Simulation summary

Task: estimate the r2SCAN ΔSCF on r2SCAN+rVV10 geometries result for a C atom (bonded to 3 H and Al, and to Ru of the surface; one of 2 alike) of intact adsorbed AlMe3 on pristine RuAl(110) (adsorbed at an areal density of 1.00/nm²) (remark: its lab check passed, but had no case like this).
Answer: EB(C 1s) (EF = 0, calibrated to one experimental line) 283.76 eV